{"formula": "PuIn3", "sg": "Pm-3m", "xc": "PBEsol", "remark": "not the ground state", "crystallographic density D_x [g/cc]": 10.23, "mean nearest-neighbour distance [angstrom]": 3.233, "lattice parameter a [angstrom]": 4.571, "⟨d_NN⟩ (In site, 12-fold coordination) [angstrom]": 3.233, "experiment": "density 9.9 g/cm³ (partially ordered AuCu3 type, X-ray), a = 4.61 Å (Cu3Au type)"}
{"formula": "MoW6Al", "sg": "R-3m", "xc": "r2SCAN", "crystallographic density D_x [g/cc]": 16.21, "mean nearest-neighbour distance [angstrom]": 2.703, "lattice parameter a [angstrom]": 4.465, "c [angstrom]": 21.83, "⟨d_NN⟩ (Mo site, 8-fold coordination) [angstrom]": 2.711}
{"formula": "Hf2NbTe6", "sg": "C2/m", "xc": "r²SCAN+D3(BJ)", "crystallographic density D_x [g/cc]": 7.480, "mean nearest-neighbour distance [angstrom]": 2.841, "lattice parameter a [angstrom]": 17.85, "unit-cell edge length b [angstrom]": 3.853, "c [angstrom]": 8.296, "interaxial angle β in the conventional cell [°]": 108.9}
{"formula": "TaCu2Al", "sg": "P4/mmm", "xc": "r2SCAN", "crystallographic density D_x [g/cc]": 10.12, "mean nearest-neighbour distance [angstrom]": 2.575, "lattice parameter a [angstrom]": 2.867, "c [angstrom]": 6.691, "⟨d_NN⟩ (Ta site, 12-fold coordination) [angstrom]": 2.786}
{"formula": "MgLaIrGe2", "sg": "C2", "xc": "r2SCAN", "crystallographic density D_x [g/cc]": 8.300, "mean nearest-neighbour distance [angstrom]": 2.662, "lattice parameter a [angstrom]": 6.005, "unit-cell edge length b [angstrom]": 18.12, "c [angstrom]": 6.247, "interaxial angle β in the conventional cell [°]": 117.9}
{"formula": "AgCuAlInSe4", "sg": "I-4", "xc": "r2SCAN", "crystallographic density D_x [g/cc]": 5.323, "mean nearest-neighbour distance [angstrom]": 2.467, "lattice parameter a [angstrom]": 5.779, "c [angstrom]": 11.75, "⟨d_NN⟩ (Se site, 4-fold coordination) [angstrom]": 2.521}
{"formula": "Ti2NbMoS8", "sg": "Pmm2", "xc": "r²SCAN+rVV10", "crystallographic density D_x [g/cc]": 3.911, "mean nearest-neighbour distance [angstrom]": 2.428, "lattice parameter a [angstrom]": 3.300, "unit-cell edge length b [angstrom]": 12.17, "c [angstrom]": 5.721, "⟨d_NN⟩ (Nb site, 6-fold coordination) [angstrom]": 2.462}
{"formula": "SrLi2Se2", "sg": "C2/c", "xc": "PBEsol", "crystallographic density D_x [g/cc]": 3.589, "mean nearest-neighbour distance [angstrom]": 2.566, "lattice parameter a [angstrom]": 4.521, "unit-cell edge length b [angstrom]": 16.21, "c [angstrom]": 6.576, "interaxial angle β in the conventional cell [°]": 94.83}